PET-OMAD-S+D3(BJ) (machine-learned potential) predicts that InAlPAs (space group R3m) (-1% biaxial strain in the (0001) plane) has an E_strain of 1.911 meV atom⁻¹ and an average in-plane stress (tensile positive) of -1.380 GPa.
SevenNet-l3i5 (machine-learned potential) predicts that CuIn2Sn2 (space group C2/c) (+0.5% biaxial strain in the (100) plane) has an E_strain of 0.163 meV atom⁻¹ and an average in-plane stress (tensile positive) of 0.213 GPa.